r2SCAN run on Co₂IrRh (space group P4mm) finished: net magnetic moment μ = 0.00 μB/atom